compound & case & functional & remark & result \\
\hline
perovskite LaScO3 & (001) film at -3% biaxial strain, space group P21/m, pseudocubic axes a ≤ b, single domain at 0 K and fixed strain & DFT-LDA & not checked against measurements & mean static permittivity 28.2; static permittivity normal to the film 34.7; static permittivity along a 23.3; static permittivity along b 26.5; static permittivity along c 34.7 \\
t-phase (P42/nmc) HfO2 with Zr dopants on 75% of cation sites filling adjacent cation planes in turn, planes normal to b in the polar phase & Zr24Hf8O64 supercell, cell shape and volume relaxed to zero stress & r2SCAN meta-GGA & the same calculation in r2SCAN+rVV10 missed its lab check & mean static permittivity (at fixed strain) 65.8; lowest principal static permittivity (at fixed strain) 17.8; middle principal static permittivity (at fixed strain) 87.4; highest principal static permittivity (at fixed strain) 92.0 \\
Gd-doped polar orthorhombic Hf0.5Zr0.5O2 (Pca2₁) with Gd on 12.5% of cation sites and charge-compensating vacancies on 3.12% of O sites & (001) film, in-plane biaxial strain 0%, a single quasi-random Hf14Zr14Gd4O62 configuration & DFT-LDA & not checked against measurements & mean static permittivity (at fixed strain) 24.2; static permittivity normal to the film (at fixed strain) 27.1; mean optical permittivity 5.17; static permittivity along the long axis a (at fixed strain) 20.8; static permittivity along b (at fixed strain) 24.8; static permittivity along the polar axis c (at fixed strain) 27.1 \\
perovskite-type CaTiO3 in which hafnium replaces 2 of the titanium atoms in 8 formula units & single-domain crystal at 0 K modeled by one zero-stress SQS, strain held fixed, space group P21, pseudocubic lattice constants a ≤ b ≤ c & r²SCAN+rVV10 with PBEsol's Born charges and ε∞ & this method missed its lab check; a very soft mode makes the permittivity uncertain along one axis; functionals disagree over twofold along one direction; r2SCAN+rVV10 overestimates undoped CaTiO3's permittivity & mean static permittivity 173; static permittivity along a 324; static permittivity along b 112; static permittivity along c 84.1 \\